First-principles data

According to r2SCAN+U, Ba4Mn4MoO3(PO4)(P2O7)3 (P1) has an incompressibility of 66 GPa.
According to DFT-r2SCAN, cubic Ba₂InTaO₆ (Fm-3m, #225) has an average surface energy of the equilibrium crystal shape of 1.28 J m⁻², an equilibrium crystal shape (ECS) flatness of 1, an elongation ratio of the Wulff shape of 1, an equilibrium morphology sphericity of 0.95 and an energy of formation of a 5 nm nanocrystal of -2.836 eV/atom.
According to RPA, on RPBE's structures, monoclinic Ta₄Ir₅Ga(001) surface (P2/m, #10) (sites: 1) has a H adsorption energy (RPA) of -0.38 eV.
At the DFT-HSE06 level, triclinic Na₇Pr₁₆InAlRu₇O₄₈ (P-1, #2) (remark: 4f levels left out) shows a theoretical energy band gap of 2.52 eV.